r2SCAN gives LiSc8(NH)(NH2)3F20 [P1] a net magnetic moment of 0.00 μB per atom. r2SCAN gives BaPdCd2 [Cmcm] a density of 7.39 g/cm³, an energy above competing phases of -24 meV/atom, a cohesive energy of 2.58 eV/atom and a states at Fermi level of 0.49 per eV per atom. HSE06+D3 gives Cs6As2Se7 [P-1] a volume of 37.0 Å³ per atom. r2SCAN gives the (111) surface of ThCN [C2/m] an ionization potential of 4.52 eV. derived from HSE06, and from the study of self-trapping (r2SCAN, with the carrier's self-interaction removed) predicts that alpha-Hg2Te2O7 has a calculated band gap less the depth of the self-trapped hole's level of 2.17 eV. r2SCAN+rVV10 gives OsAl2 [I4/mmm] a density of 9.85 g/cm³, an energy above competing phases of -90 meV/atom and a cohesive energy of 5.97 eV/atom. r2SCAN gives TaMoN2 [P3m1] a volume of 10.4 Å³ per atom. r2SCAN gives Hf2ZrOs4Ir2Al2Si [P-3m1] a volume of 15.3 Å³ per atom.